At the hybrid DFT (HSE06) level, tantalum diselenide in #42 shows a calculated electronic band gap of 0.49 eV. In experiments on TaSe2 (2H, P63/mmc), the band gap is 0 eV (a metal, no gap).
According to hybrid DFT (HSE06), Ti2FeBa4O10 in #64 has a calculated electronic band gap of 3.28 eV.